Calculated properties

| compound | case | theory | remark | result |
|---|---|---|---|---|
| β phase of the clean GaAs(001)-c(4×4) surface | reaction H2Se(g) → SeH* + H* (dissociative adsorption) at the two atoms of one dimer (bare As and bare As), the dimer is the middle one of its block, 1.28 nm² cell | RPBE//r2SCAN+rVV10 | not checked against measurements | adsorption energy before reaction (negative if bound) 0.09 eV; reaction energy (from the separated reactants to the product) 0.99 eV |
| α-cristobalite SiO2(101) surface with 4.9 single silanol groups/nm² | reaction O-SiHMe2* + H2O → O-SiMe2(OH)* + H2 (co-reactant's ligand exchange; following O-H* + SiH2Me2 → O-SiHMe2* + H2; the grafted Si is bonded to one O of the surface), 1.63 nm² cell | HSE06-D3(BJ)//r2SCAN+rVV10 with a ωB97M-V cluster correction | not checked against measurements | adsorption energy before reaction (negative if bound) -0.64 eV; reaction energy (from the separated reactants to the separated products) -1.37 eV; reaction energy (from the separated reactants to the adsorbed products, before desorption) -1.45 eV; desorption energy of the gaseous product 0.08 eV |
| (0001)-oriented beta-Si3N4 with surface concentrations of 6.0 NH2/nm2 and 6.0 NH/nm2 | reaction N-Ta(NMe2)4* + N2H4 → N-Ta(NMe2)3(NHNH2)* + HNMe2 (co-reactant's ligand exchange; following N-H* + Ta(NMe2)5 → N-Ta(NMe2)4* + HNMe2; the grafted Ta is bonded to one NH of the surface), 1.50 nm² cell | RPBE//r2SCAN+rVV10 | not checked against measurements | adsorption energy before reaction (negative if bound) 0.19 eV; reaction energy (from the separated reactants to the separated products) 0.31 eV; reaction energy (from the separated reactants to the separated products, at the best site found) -0.67 eV; reaction energy (from the separated reactants to the adsorbed products, before desorption) 1.27 eV; desorption energy of the gaseous product -0.96 eV |
| slab of Si(110) whose top-layer atoms are each capped with one F | etch step (*Si)(*SiF)2SiF + F2(g) → (*Si)(*SiF)SiF2 + *SiF2 (F2 breaking the Si-Si chain bond), 1.25 nm² cell | HSE06-D3(BJ)//r2SCAN+rVV10 with a ωB97M-V cluster correction | not checked against measurements | adsorption energy before reaction (negative if bound) -0.08 eV |
| germanium (100) surface in the 2×1 reconstruction with one bromine atom at each end of every dimer | etch step (*Ge)2(*GeBr)GeBr + MeOH(g) → (*Ge)2(*GeBr)Ge(OCH3) + HBr(g) (MeOH replacing Br), 1.28 nm² cell | HSE06-D3(BJ)//r2SCAN+rVV10 with a ωB97M-V cluster correction | not checked against measurements | adsorption energy before reaction (negative if bound) -0.21 eV; reaction energy (from the separated reactants to the separated products) 0.71 eV; reaction energy (from the separated reactants to the adsorbed products, before desorption) 0.45 eV; desorption energy of the gaseous product 0.26 eV |
| bare (110) surface of rutile SnO2 | ligand transfer O* + CF4 → O-CF3* + F*, which hands F to a top Sn atom (originally bonded to 5 O), 1.29 nm² cell | rev-vdW-DF2//r2SCAN+rVV10 | not checked against measurements; sensitive to the slab's thickness | adsorption energy before reaction (negative if bound) -0.28 eV; reaction energy (from the separated reactants to the product) -1.66 eV |
| hydroxylated m-HfO2(-111) (2.3 terminal OH, 2.3 bridging OH and 2.3 H2O per nm²) | reaction O-H* + Ta(NMe2)5 → O-Ta(NMe2)4* + HNMe2 (first ligand exchange), 1.31 nm² cell | r2SCAN+rVV10 | not checked against measurements | adsorption energy before reaction (negative if bound) -0.96 eV; reaction energy (from the separated reactants to the separated products) -0.58 eV; reaction energy (from the separated reactants to the separated products, at the best site found) -1.51 eV; reaction energy (from the separated reactants to the adsorbed products, before desorption) -1.32 eV; desorption energy of the gaseous product 0.74 eV |
| H-terminated InN(0001) | reaction AlCl3(g) + H* → AlCl2* + HCl(g) (exchange with a surface group; the molecule's Cl atom bonds to the surface group's H atom, and the rest of the molecule stays on the surface) at a surface In atom, H on three top atoms in four, 1.30 nm² cell | HSE06-D3(BJ)//r2SCAN+rVV10 | not checked against measurements | adsorption energy before reaction (negative if bound) -1.87 eV; reaction energy (from the separated reactants to the separated products) -0.50 eV; reaction energy (from the separated reactants to the adsorbed products, before desorption) -0.76 eV; desorption energy of the gaseous product 0.26 eV |
| non-crystalline InGaZnO4 bearing 6.9 surface OH groups per nm² | reaction OH* + aniline → NHPh* + H2O (surface group's replacement), 1.16 nm² cell | HSE06-D3(BJ)//r2SCAN+rVV10 | not checked against measurements; one patch of a glass that a learned potential made | adsorption energy before reaction (negative if bound) -1.21 eV; reaction energy (from the separated reactants to the separated products, at the best site found) -0.47 eV; reaction energy (from the separated reactants to the adsorbed products, before desorption) -0.82 eV |
| otherwise H-covered 4H-SiC(0001) with bilayer steps | reaction Al(CH3)3(g) → Al(CH3)2* + CH3* (dissociative adsorption; Al(CH3)2 goes to the C atom and CH3 to the Si atom) at an atom of a step's edge and a top atom bonded to it (bare C and bare Si), 2.62 nm² cell | HSE06-D3(BJ)//r2SCAN+rVV10 | not checked against measurements | adsorption energy before reaction (negative if bound) -0.61 eV |